LDA gives Pb5Sn2Se7 (C2/m) a theoretical band gap of 0.0 eV. r2SCAN predicts that Ni2Ge (P63/mmc) has a density of states within about 0.4 eV of the Fermi level of 0.556 states/eV per atom. PBEsol predicts that substitutional P on the Se site (P_Se) (site 5 of 7) in ScY4Se7 (Cm) (1-in-21 replacement) has a density of states within about 0.4 eV of the Fermi level of 0.176 states/eV per atom. PBEsol predicts that a neutral In-on-Sc antisite in Sc3Pd2In3 (P-62m) (24-atom cell, from the pure elements) has a formation energy of 1.4 eV. MS-PBEl predicts that In substituting for Ge in Sc2GeSe4 (I41/amd) (1 in 4) (remark: doubtful: it includes the strain energy of another functional's geometry) has a substitution energy of -0.6 eV. PBEsol gives the (110) surface of La3Ni2Si3 (Cmcm) (7.6 Å film) a density of states within about 0.2 eV of the Fermi level of 0.843 states/eV per atom. r2SCAN gives a neutral Sn vacancy in NbPt6Sn (P4/mmm) (32-atom cell) a density of states within about 0.4 eV of the Fermi level of 0.441 states/eV per atom. PBEsol predicts that CoAl2Nb (Fmmm) has a volume of 14 Å³/atom. HSE06+D3(BJ) predicts that Hf5Se7Te3 (Cm) has a theoretical widest gap near the Fermi level of 0.341 eV and a theoretical gap between filled and empty levels of 0.341 eV. PBEsol gives a (0 0 1) slab of Zn4Ag4Ba (I4/m) (9.1 Å slab) (remark: doubtful) a density of states within about 0.2 eV of the Fermi level of 0.397 states/eV per atom. TASK gives a (11-20)-oriented film of ZnBeS2 (~7 Å thick ({110} of the parent cubic lattice)) an ionization energy of 6.7 eV. PBEsol gives a (1 0 0) slab of WV2Si2 (P4/mbm) (19.3 Å slab) a work function of 4.7 eV.